{"formula": "Al2 O6 W1", "sg": "P-31m", "case": "ε_biax = -3.6% in the (0001) plane", "xc": "DFT-HSE06", "theoretical bandgap [eV]": 4.15}
{"formula": "Ca1 Rh2 Sr1 Zn1", "sg": "Imm2", "xc": "AM05", "atomic volume [Å3/atom]": 20.8}
{"formula": "B2 In1 N6 Sc2 Y1", "sg": "Cm", "xc": "DFT-r2SCAN", "D_calc [g/cm^3]": 4.867, "average nearest-neighbor distance [Å]": 1.832, "cell parameter a [Å]": 10.85, "cell parameter along the b axis [Å]": 3.042, "lattice constant c [Å]": 8.439, "β (conventional cell) [°]": 102.1}
{"formula": "ordered HfSe0.75S1.25", "sg": "P3m1", "xc": "r²SCAN+D3(BJ)", "D_calc [g/cm^3]": 6.553, "average nearest-neighbor distance [Å]": 2.570, "cell parameter a [Å]": 7.348, "lattice constant c [Å]": 6.023, "mean distance d_avg of the 6 nearest atoms from the Hf site [Å]": 2.588}
{"formula": "Cl3 Cs1 K2", "sg": "P-3m1", "xc": "DFT-r2SCAN", "ΔH_f [eV per atom]": -2.21}
{"formula": "Al3 Cu1 La2", "sg": "Cm", "xc": "DFT-HSE06", "Debye temperature Θ_D from the average sound velocity [K]": 341.6}
{"formula": "epsilon-FeSi-type nickel monosilicide", "case": "ε_biax = -1% in the (001) plane", "xc": "DFT-HSE06", "density of electronic states g(E) within roughly 0.2 eV on either side of the Fermi level [states/eV per atom]": 0.220, "energy relative to the unstrained structure [meV per atom]": 0.156, "mean biaxial stress (tension positive) [GPa]": -0.405}
{"formula": "Na2PtBr6", "sg": "R-3", "xc": "PET-MAD-S 1.6+D3(BJ) (machine-learned potential)", "shear modulus (VRH average) [GPa]": 9.88, "Hill-averaged Young's modulus [GPa]": 25.30, "single-crystal elastic constant C11 [GPa]": 36.28, "single-crystal elastic constant C12 [GPa]": 13.64, "single-crystal elastic constant C13 [GPa]": 12.41, "single-crystal elastic constant C33 [GPa]": 25.59}